* ZnKSb (P63/mmc), (11-23) surface plane: r2SCAN E_surf 0.45 J/m2
* Y3Se3S (I4132): r2SCAN, from the optical spectrum free-carrier plasma energy 2.70 eV
* Al6PtTb2Si4 (R-3m), (0001) surface plane: r2SCAN E_vac − EF 4.11 eV
* BeCdS2 (I-42d): r2SCAN compression modulus 77 GPa
* SnGe2O6 (P42/mnm), (1 1 0) surface plane: r2SCAN E_surf 1.13 J/m2
* wurtz-stannite GaCd2AgS4: r2SCAN κ_lat along the a axis at 300 K from the phonon Boltzmann equation in r2SCAN 1.99 W/m-K, lattice contribution to the thermal conductivity along b at 300 K (Boltzmann transport, r2SCAN meta-GGA) 1.84 W/m-K, r2SCAN BTE lattice thermal conductivity along c at 300 K 2.11 W/m-K, phonon mean-free-path at a normalised accumulated thermal conductivity of 0.5 at 300 K (Peierls–Boltzmann equation, r²SCAN) 82.9 nm, Tr(κL)/3 of the isotopically pure material at 300 K (BTE, r2SCAN functional) 1.99 W/m-K, proportion of heat-carrying phonon scattering due to four-phonon interactions in an r2SCAN BTE calculation at 300 K 24.0 %
* GdBi3O4Cl4 (P4mm), temperature: 300: r2SCAN+U+rVV10 (remark: without scattering by spins) r2SCAN+U Boltzmann-transport lattice thermal conductivity κl along the highest-κ direction at 300 K 4.51 W/m-K, κl,avg (300 K, isotopically pure, BTE, r²SCAN+U) 3.34 W/m-K, lattice thermal conductivity along the a axis at 300 K from the Boltzmann transport equation with r2SCAN+U 4.51 W/m-K, lattice thermal conductivity along the b axis at 300 K (BTE, r2SCAN+U) 4.51 W/m-K, lattice thermal conductivity along the c axis at 300 K (BTE, r2SCAN+U) 0.91 W/m-K
* AlAg3Mg (P21/c), (2 1 -3) surface plane: r2SCAN E_surf 0.90 J/m2
* MgCd2O3 (Cmc21): r2SCAN with the gap of HSE06, with independent particles k_film(193 nm) 0.44, n (film, λ = 193 nm) 1.91
* InCu3 (P63/mmc), (21-30) surface plane: r2SCAN E_vac − EF 4.31 eV
* Ni2Ti13 (P-1): r2SCAN+rVV10, from the optical spectrum free-carrier plasma energy 1.79 eV
* omega-hafnium metal, (11-21) surface plane: r2SCAN E_surf 2.12 J/m2
* MgCa3Te4 (Cmmm): r2SCAN+rVV10 volume per atom 30.5 Å3/atom
* scheelite-type BaWO4 (I41/a): r2SCAN crystallographic density Dx 6.33 g/cm³, ΔE vs. competing phases -91 meV atom⁻¹, cohesion energy 6.44 eV atom⁻¹ [experiment: density 6.4 g/cm³ (tetragonal)]
* Mg23La6P (Fm-3m): r2SCAN net spin moment 0.00 Bohr magnetons per atom
* Sr2CuGa3 (Fmmm), (100) surface: r2SCAN E_vac − EF 2.38 eV